{"compound": "Ba6AgTe2I3", "space_group": "C2/m", "method": "r2SCAN+rVV10", "occupation n_4d per Ag atom": 9.9, "occupied Ag 4d band centre relative to EF [eV]": -4.92, "occupation n_5p per Ba atom": 6.0, "occupied Ba 5p band centre relative to EF [eV]": -14.90, "occupation n_5s per Te atom": 1.9, "occupied Te 5s band centre relative to EF [eV]": -11.70}
{"compound": "Ag₄Ga₂Al", "space_group": "No. 2", "method": "r2SCAN", "occupation n_3p per Al atom": 2.3, "occupied Al 3p band centre relative to EF [eV]": -4.05}
{"compound": "Ti₂CrCoRh₂Al₂", "space_group": "No. 115", "method": "r2SCAN", "occupation n_3d per Ti atom": 2.8, "occupied Ti 3d band centre relative to EF [eV]": -2.46, "occupation n_3d per Cr atom": 5.1, "occupied Cr 3d band centre relative to EF [eV]": -2.40, "occupation n_3d per Co atom": 7.9, "occupied Co 3d band centre relative to EF [eV]": -2.21}
{"compound": "La₂IrGe₂", "space_group": "No. 12", "method": "r2SCAN", "occupation n_4s per Ge atom": 1.4, "occupied Ge 4s band centre relative to EF [eV]": -8.52, "occupation n_4p per Ge atom": 2.8, "occupied Ge 4p band centre relative to EF [eV]": -2.56}
{"compound": "NaMoO₃(IO₃)", "space_group": "No. 4", "method": "r2SCAN", "occupation n_4d per Mo atom": 3.4, "band center ε_4d − E_VBM of occupied Mo states [eV]": -4.00, "occupation n_5p per I atom": 2.3, "band center ε_5p − E_VBM of occupied I states [eV]": -4.84, "occupation n_2p per O atom": 4.8, "band center ε_2p − E_VBM of occupied O states [eV]": -2.21}
{"compound": "TaMn4Ni15", "space_group": "P4/mmm", "method": "r2SCAN", "occupation n_5d per Ta atom": 4.1, "occupied Ta 5d band centre relative to EF [eV]": -3.73, "occupation n_3d per Mn atom": 5.7, "occupied Mn 3d band centre relative to EF [eV]": -2.61, "occupation n_3d per Ni atom": 8.8, "occupied Ni 3d band centre relative to EF [eV]": -2.19}
{"compound": "Ba₂Pt₄In₃Sn", "space_group": "No. 115", "method": "r2SCAN", "occupation n_5p per Ba atom": 6.0, "occupied Ba 5p band centre relative to EF [eV]": -13.48, "occupation n_5d per Pt atom": 9.2, "occupied Pt 5d band centre relative to EF [eV]": -2.96, "occupation n_5s per In atom": 1.4, "occupied In 5s band centre relative to EF [eV]": -5.65}
{"compound": "Ni₃Ga₇", "space_group": "No. 229", "method": "r2SCAN", "occupation n_3d per Ni atom": 8.9, "occupied Ni 3d band centre relative to EF [eV]": -2.24, "occupation n_4s per Ga atom": 1.2, "occupied Ga 4s band centre relative to EF [eV]": -6.20, "occupation n_4p per Ga atom": 2.0, "occupied Ga 4p band centre relative to EF [eV]": -4.00}
{"compound": "Mn₂FeIr", "space_group": "No. 119", "method": "r2SCAN", "occupation n_3d per Mn atom": 5.6, "occupied Mn 3d band centre relative to EF [eV]": -3.09, "occupation n_3d per Fe atom": 6.6, "occupied Fe 3d band centre relative to EF [eV]": -3.15, "occupation n_5d per Ir atom": 8.2, "occupied Ir 5d band centre relative to EF [eV]": -3.19}
{"compound": "CaAu₄ZnGa₂", "space_group": "No. 166", "method": "r2SCAN", "occupation n_4p per Ga atom": 2.6, "occupied Ga 4p band centre relative to EF [eV]": -3.44}
{"compound": "Ba₂Ag₃AlGe₄", "space_group": "No. 115", "method": "r2SCAN", "occupation n_5p per Ba atom": 6.0, "occupied Ba 5p band centre relative to EF [eV]": -13.50, "occupation n_4d per Ag atom": 9.8, "occupied Ag 4d band centre relative to EF [eV]": -5.14, "occupation n_3p per Al atom": 2.1, "occupied Al 3p band centre relative to EF [eV]": -4.05}
{"compound": "Bi₃O₃(PO₄)", "space_group": "No. 12", "method": "r2SCAN", "occupation n_2p per O atom": 5.0, "band center ε_2p − E_VBM of occupied O states [eV]": -2.86}
{"compound": "TiTaInC", "space_group": "No. 164", "method": "r2SCAN", "occupation n_3d per Ti atom": 2.8, "occupied Ti 3d band centre relative to EF [eV]": -2.35, "occupation n_5d per Ta atom": 3.9, "occupied Ta 5d band centre relative to EF [eV]": -3.47, "occupation n_5s per In atom": 1.1, "occupied In 5s band centre relative to EF [eV]": -5.90}
{"compound": "Ni8In2Sb", "space_group": "C2/m", "method": "r2SCAN", "occupation n_3d per Ni atom": 8.9, "occupied Ni 3d band centre relative to EF [eV]": -1.72, "occupation n_5s per In atom": 1.2, "occupied In 5s band centre relative to EF [eV]": -6.87, "occupation n_5p per In atom": 2.5, "occupied In 5p band centre relative to EF [eV]": -4.05}
{"compound": "Y₂MgNi", "space_group": "No. 123", "method": "r2SCAN", "occupation n_4d per Y atom": 2.3, "occupied Y 4d band centre relative to EF [eV]": -1.75, "occupation n_3d per Ni atom": 8.9, "occupied Ni 3d band centre relative to EF [eV]": -1.86}
{"compound": "KNbSi2O7", "space_group": "P4bm", "method": "r2SCAN", "occupation n_2p per O atom": 5.1, "band center ε_2p − E_VBM of occupied O states [eV]": -2.50}